| compound | space group | case | functional | remark | result |
|---|---|---|---|---|---|
| Ni$_7$W | P$\bar{6}$m2 | - | r2SCAN meta-GGA | doubtful: the average over energy may be far from the value at the Fermi level itself, and can even change the other way | mean density of states in a window of roughly ±0.2 eV centred on E$_F$ 0.916 states/eV per atom |
| β-MnB | - | +1.5% biaxial strain in the (010) plane, other dimensions held | SevenNet-0 (machine-learned potential) | - | energy relative to the unstrained structure 5.277 meV atom⁻¹; mean in-plane normal stress in the tension-positive convention 6.585 GPa |
| TaSr$_2$O$_4$ | I4/mmm | -1.5% uniaxial strain along [100] | MS2 | - | mean density of states in a window of roughly ±0.2 eV centred on E$_F$ 0.374 states/eV per atom |
| Al$_4$Cu$_2$Fe | R$\bar{3}$m | - | r2SCAN meta-GGA | - | mean density of states in a window of roughly ±0.2 eV centred on E$_F$ 0.326 states/eV per atom; ΔE relative to R3m -44.01 meV atom⁻¹ |